DFT results

RbH5P2O8 in C2/c, #15, holes in the valence band / r2SCAN + SOC (remark: The holes are so heavy that they may hop rather than move in bands, which the calculation assumes) / thermopower at 900 K for a doping level of 1e+18 cm⁻³: 894 μV/K / thermopower at 900 K for a doping level of 1e+19 cm⁻³: 696 μV/K / thermopower at 900 K for a doping level of 1e+20 cm⁻³: 498 μV/K / thermopower at 900 K for a doping level of 1e+21 cm⁻³: 299 μV/K
TiNbSbO6 in P-1, #2, holes in the valence band / r2SCAN + SOC / thermopower at 900 K for a doping level of 1e+18 cm⁻³: 722 μV/K / thermopower at 900 K for a doping level of 1e+19 cm⁻³: 523 μV/K / thermopower at 900 K for a doping level of 1e+20 cm⁻³: 326 μV/K / thermopower at 900 K for a doping level of 1e+21 cm⁻³: 139 μV/K
Y2TiSnO7 in Imma, #74, holes in the valence band / r2SCAN + SOC / thermopower at 900 K for a doping level of 1e+18 cm⁻³: 831 μV/K / thermopower at 900 K for a doping level of 1e+19 cm⁻³: 633 μV/K / thermopower at 900 K for a doping level of 1e+20 cm⁻³: 435 μV/K / thermopower at 900 K for a doping level of 1e+21 cm⁻³: 244 μV/K
CdSeO4 in Pmn21, #31, holes in the valence band / r2SCAN + SOC / thermopower at 900 K for a doping level of 1e+18 cm⁻³: 906 μV/K / thermopower at 900 K for a doping level of 1e+19 cm⁻³: 707 μV/K / thermopower at 900 K for a doping level of 1e+20 cm⁻³: 509 μV/K / thermopower at 900 K for a doping level of 1e+21 cm⁻³: 311 μV/K
Ti(IO3)4 in P-1, #2, electron carriers / HSE06 + SOC / thermopower at 900 K for a doping level of 1e+18 cm⁻³: -671 μV/K / thermopower at 900 K for a doping level of 1e+19 cm⁻³: -473 μV/K / thermopower at 900 K for a doping level of 1e+20 cm⁻³: -282 μV/K / thermopower at 900 K for a doping level of 1e+21 cm⁻³: -125 μV/K
CsSr2Nb3O10 in P4/mmm, #123, electron carriers / r2SCAN + SOC / thermopower at 900 K for a doping level of 1e+18 cm⁻³: -530 μV/K / thermopower at 900 K for a doping level of 1e+19 cm⁻³: -331 μV/K / thermopower at 900 K for a doping level of 1e+20 cm⁻³: -138 μV/K
BaLaGaO4 in P212121, #19, holes in the valence band / r2SCAN + SOC / thermopower at 900 K for a doping level of 1e+18 cm⁻³: 827 μV/K / thermopower at 900 K for a doping level of 1e+19 cm⁻³: 629 μV/K / thermopower at 900 K for a doping level of 1e+20 cm⁻³: 431 μV/K / thermopower at 900 K for a doping level of 1e+21 cm⁻³: 236 μV/K
BiScS3 in P21/m, electrons / r2SCAN + SOC (remark: The undoped crystal's own electrons and holes change the coefficient by 10 μV/K or more up to 10¹⁸ per cm³ at 900 K, and the second set's often at heavier doping and lower temperature too. Those values hang on the gap, and on giving electrons and holes the same relaxation time. r2SCAN usually makes a gap too narrow. HSE06 gives these bands a gap of 1.39 eV) / thermopower at 900 K for a doping level of 1e+18 cm⁻³: -566 μV/K / thermopower at 900 K for a doping level of 1e+19 cm⁻³: -449 μV/K / thermopower at 900 K for a doping level of 1e+20 cm⁻³: -252 μV/K / thermopower at 900 K for a doping level of 1e+21 cm⁻³: -59 μV/K
K5CuSb2 in R-3m, electrons / HSE06 + SOC / thermopower at 900 K for a doping level of 1e+18 cm⁻³: -469 μV/K / thermopower at 900 K for a doping level of 1e+19 cm⁻³: -281 μV/K / thermopower at 900 K for a doping level of 1e+20 cm⁻³: -160 μV/K
SrHfV2O8 in C2/m, #12, holes in the valence band / r2SCAN + SOC / thermopower at 900 K for a doping level of 1e+18 cm⁻³: 788 μV/K / thermopower at 900 K for a doping level of 1e+19 cm⁻³: 590 μV/K / thermopower at 900 K for a doping level of 1e+20 cm⁻³: 392 μV/K / thermopower at 900 K for a doping level of 1e+21 cm⁻³: 201 μV/K
K2Pt in Fm-3m, #225, holes in the valence band / r2SCAN + SOC (remark: The undoped crystal's own electrons and holes change the coefficient by 10 μV/K or more up to 10¹⁸ per cm³ at 600 K and up to 10²⁰ at 900 K, and the second set's often at heavier doping and lower temperature too. Those values, of which some even have their sign reversed, hang on the gap, and on giving electrons and holes the same relaxation time. HSE06 gives these bands a gap of 1.79 eV; The holes are so heavy that they may hop rather than move in bands, which the calculation assumes) / thermopower at 900 K for a doping level of 1e+18 cm⁻³: -662 μV/K / thermopower at 900 K for a doping level of 1e+19 cm⁻³: -168 μV/K / thermopower at 900 K for a doping level of 1e+20 cm⁻³: 504 μV/K / thermopower at 900 K for a doping level of 1e+21 cm⁻³: 326 μV/K
InAlSnF6 in Cm, #8, holes in the valence band / HSE06 + SOC / thermopower at 900 K for a doping level of 1e+18 cm⁻³: 825 μV/K / thermopower at 900 K for a doping level of 1e+19 cm⁻³: 626 μV/K / thermopower at 900 K for a doping level of 1e+20 cm⁻³: 427 μV/K / thermopower at 900 K for a doping level of 1e+21 cm⁻³: 226 μV/K
ScMo2O7F in P2/c, holes / HSE06 + SOC / thermopower at 900 K for a doping level of 1e+18 cm⁻³: 784 μV/K / thermopower at 900 K for a doping level of 1e+19 cm⁻³: 586 μV/K / thermopower at 900 K for a doping level of 1e+20 cm⁻³: 389 μV/K / thermopower at 900 K for a doping level of 1e+21 cm⁻³: 199 μV/K
Sr4CaTe5 in I4/mmm, #139, holes in the valence band / HSE06 + SOC / thermopower at 900 K for a doping level of 1e+18 cm⁻³: 597 μV/K / thermopower at 900 K for a doping level of 1e+19 cm⁻³: 400 μV/K / thermopower at 900 K for a doping level of 1e+20 cm⁻³: 210 μV/K / thermopower at 900 K for a doping level of 1e+21 cm⁻³: 76 μV/K
Ba2ZrS4 in I4/mmm, electrons / HSE06 + SOC / thermopower at 900 K for a doping level of 1e+18 cm⁻³: -546 μV/K / thermopower at 900 K for a doping level of 1e+19 cm⁻³: -348 μV/K / thermopower at 900 K for a doping level of 1e+20 cm⁻³: -152 μV/K
La4N2S3 in C2/m, holes / HSE06 + SOC / thermopower at 900 K for a doping level of 1e+18 cm⁻³: 745 μV/K / thermopower at 900 K for a doping level of 1e+19 cm⁻³: 547 μV/K / thermopower at 900 K for a doping level of 1e+20 cm⁻³: 351 μV/K / thermopower at 900 K for a doping level of 1e+21 cm⁻³: 171 μV/K
Sr2HfZrO6 in Fm-3m, #225, electron carriers / r2SCAN + SOC / thermopower at 900 K for a doping level of 1e+18 cm⁻³: -672 μV/K / thermopower at 900 K for a doping level of 1e+19 cm⁻³: -474 μV/K / thermopower at 900 K for a doping level of 1e+20 cm⁻³: -282 μV/K / thermopower at 900 K for a doping level of 1e+21 cm⁻³: -124 μV/K
Li4Ba3Sb4 in Immm, electrons / r2SCAN + SOC (remark: The undoped crystal's own electrons and holes change the coefficient by 10 μV/K or more up to 10²⁰ per cm³ at 300 K, up to 10²⁰ at 600 K and up to 10²⁰ at 900 K, and the second set's often at heavier doping and lower temperature too. Those values, of which some even have their sign reversed, hang on the overlap, and on giving electrons and holes the same relaxation time. r2SCAN can close a real gap. HSE06 gives these bands a gap of 0.02 eV) / thermopower at 900 K for a doping level of 1e+18 cm⁻³: -3 μV/K / thermopower at 900 K for a doping level of 1e+19 cm⁻³: -6 μV/K / thermopower at 900 K for a doping level of 1e+20 cm⁻³: -28 μV/K / thermopower at 900 K for a doping level of 1e+21 cm⁻³: -33 μV/K
Zr2TiPd4Sb4 in I-42m, #121, holes in the valence band / HSE06 + SOC / thermopower at 900 K for a doping level of 1e+18 cm⁻³: 191 μV/K / thermopower at 900 K for a doping level of 1e+19 cm⁻³: 464 μV/K / thermopower at 900 K for a doping level of 1e+20 cm⁻³: 296 μV/K / thermopower at 900 K for a doping level of 1e+21 cm⁻³: 134 μV/K
Y3CuO6 in P-1, electrons / r2SCAN + SOC (remark: The undoped crystal's own electrons and holes change the coefficient by 10 μV/K or more up to 10¹⁹ per cm³ at 900 K, and the second set's often at heavier doping and lower temperature too. Those values hang on the gap, and on giving electrons and holes the same relaxation time. r2SCAN usually makes a gap too narrow. HSE06 gives these bands a gap of 2.26 eV) / thermopower at 900 K for a doping level of 1e+18 cm⁻³: -272 μV/K / thermopower at 900 K for a doping level of 1e+19 cm⁻³: -543 μV/K / thermopower at 900 K for a doping level of 1e+20 cm⁻³: -358 μV/K / thermopower at 900 K for a doping level of 1e+21 cm⁻³: -165 μV/K
Na2BeF4 in P21/c, #14, holes in the valence band / r2SCAN + SOC (remark: The holes are so heavy that they may hop rather than move in bands, which the calculation assumes) / thermopower at 900 K for a doping level of 1e+18 cm⁻³: 939 μV/K / thermopower at 900 K for a doping level of 1e+19 cm⁻³: 740 μV/K / thermopower at 900 K for a doping level of 1e+20 cm⁻³: 542 μV/K / thermopower at 900 K for a doping level of 1e+21 cm⁻³: 343 μV/K
YTaO4 in P21/c, #14, holes in the valence band / r2SCAN + SOC / thermopower at 900 K for a doping level of 1e+18 cm⁻³: 880 μV/K / thermopower at 900 K for a doping level of 1e+19 cm⁻³: 682 μV/K / thermopower at 900 K for a doping level of 1e+20 cm⁻³: 483 μV/K / thermopower at 900 K for a doping level of 1e+21 cm⁻³: 287 μV/K
beta-LiAsSe2, holes in the valence band / HSE06 + SOC / thermopower at 900 K for a doping level of 1e+18 cm⁻³: 680 μV/K / thermopower at 900 K for a doping level of 1e+19 cm⁻³: 525 μV/K / thermopower at 900 K for a doping level of 1e+20 cm⁻³: 329 μV/K / thermopower at 900 K for a doping level of 1e+21 cm⁻³: 148 μV/K
BaZnOSe in Cmcm, #63, electron carriers / HSE06 + SOC / thermopower at 900 K for a doping level of 1e+18 cm⁻³: -556 μV/K / thermopower at 900 K for a doping level of 1e+19 cm⁻³: -360 μV/K / thermopower at 900 K for a doping level of 1e+20 cm⁻³: -178 μV/K